{"compound": "α-cristobalite SiO₂(101) slab with 4.9 single Si–OH groups per square nanometer of surface", "system": "reaction In-O-H* + SiCl4 → In-O-SiCl3* + HCl (next cycle's ligand exchange; following O-H* + InMe3 → O-InMe2* + CH4 and then O-InMe2* + H2O → O-InMe(OH)* + CH4 and then O-InMe(OH)* + H2O → O-In(OH)2* + CH4; the grafted In is bonded to one O and one OH of the surface), computational cell spanning 1.63 nm^2", "method": "r²SCAN+rVV10", "remark": "not checked against measurements; the starting surface has a lower form", "E(pre-reaction complex) − E(surface) − E(gas-phase reactant) [eV]": -0.51, "energy of reaction ΔEr at the most favourable site studied (reactants and products both separated) [eV]": -0.66}
{"compound": "monoclinic hafnium dioxide", "space_group": "P2₁/c, monoclinic", "system": "Ta-C pair (Ta_Hf–C_O), charge +2, spin 1/2, on the O site with 3 Hf at a mean 2.08 Å, about C1 symmetry, nucleus: Ta with 6 O at 1.98 to 2.19 Å and 1 C at 2.05 Å, part of the defect, 2.05 Å from the atom with the most spin", "method": "HSE06", "spin density integrated over the atom's Voronoi cell [electrons]": 0.047, "s contribution to the site's PAW-sphere spin magnetisation [electrons]": 0.007, "site-projected net spin of p character (PAW sphere) [electrons]": 0.001, "integrated d spin density inside the atomic PAW sphere [electrons]": 0.040, "f-electron spin density integrated over the atomic PAW sphere [electrons]": 0.005}
{"compound": "hexagonal boron nitride", "system": "C-C pair (C_B–C_B), at the measured lattice, charge +1, spin 1/2, about C2v symmetry, nucleus: B with 3 N at 1.44 to 1.47 Å, 2.5 Å from the atom with the most spin, mean of 2 alike", "method": "r²SCAN on HSE06 geometries", "¹¹B quadrupolar coupling constant CQ [MHz]": 3.52, "spin density integrated over the atom's Voronoi cell [electrons]": 0.024}
{"compound": "(101̄0) face of AlN, otherwise bare", "system": "reaction Al(CH3)2* + H* → AlCH3* + CH4(g) (elimination from an adsorbed fragment; the group's CH3 leaves with the other site's H) at two bonded surface atoms (Al-H and N-Al(CH3)2), computational cell spanning 1.23 nm^2", "method": "r²SCAN+rVV10", "remark": "its k-points omit Γ, so the gap may be too wide; the saddle covers only a later part of the step; the surface rearranged as it relaxed", "calculated gap between the highest occupied and lowest unoccupied levels of the thin slab at the transition state (surface states included) [eV]": 1.98}
{"compound": "hydrogen-terminated silicon (111) with one Si-H bond per top-layer atom", "system": "etch step (*Si)3Si(OH) + H2O(g) + NH3(g) → (*Si)2Si(OH)2 + *SiH + NH3(g) (H2O breaking the Si-Si back bond, with NH3 as the proton's relay), lateral cell size: 1.15 nm²", "method": "r²SCAN+rVV10", "newly formed Si–O bond distance in the product state [angstrom]": 1.66, "newly formed Si–H bond distance in the product state [angstrom]": 1.49}
{"compound": "uncovered (111) face of iridium", "system": "C atom (in C11H10Co2O5; bonded to O and Co, and to Ir of the surface; one of 2 alike) of the adsorbed product of the step CCTBA → CO* + C11H10Co2O5* (CCTBA dissociates at its Co-C bond), 0.98 nm⁻² coverage", "method": "RPBE ΔSCF on r²SCAN+rVV10 geometries", "remark": "not checked against measurements; the product may have lower forms", "core-level C 1s binding-energy shift (relative to C bonded to O and Co in gaseous CCTBA, a mean over 6 such atoms, after adding the adsorbate-free surface's work function) [eV]": -2.03}
{"compound": "TiSi₂ (titanium disilicide)", "space_group": "Cmcm, orthorhombic", "system": "C49 phase (a < c < b setting), shear on the (010) plane in the [100] direction, remaining stress components relaxed to zero", "method": "r2SCAN", "remark": "not checked against measurements; in r2SCAN an instability sets in before the peak", "shear strain (engineering) at peak stress [%]": 21}
{"compound": "activated complex in the gas-phase protolytic reaction between Si(CH₃)(OCH₃)₃ and CH₃OH that yields Si(OCH₃)₄ and CH₄", "system": "along the singlet reaction coordinate", "method": "ωB97X-D3(BJ)", "length of the breaking Si–C bond [angstrom]": 2.18, "Mayer bond order (MBO) of the Si–C bond being broken": 0.61, "length of the breaking H–O bond [angstrom]": 1.23, "Mayer bond order (MBO) of the H–O bond being broken": 0.37, "Si···O separation in the nascent bond [angstrom]": 1.87, "Mayer bond order of the forming Si-O bond": 0.69}